Simulation summary

With r2SCAN+rVV10, we obtain for a freestanding (001)-oriented monoclinic ZrO2 (P21/c) thin film with a thickness of 6 cation layers (4 H2O adsorbed on each surface per 27 Å² cell) (remark: not checked against measurements) a surface stress along the cell's 5.13 Å edge (positive if tensile) of -0.40 N/m, a surface stress perpendicular to the cell's 5.13 Å edge (positive if tensile) of 0.30 N/m and a magnitude of the shear surface stress along the cell's 5.13 Å edge of 0.11 N/m.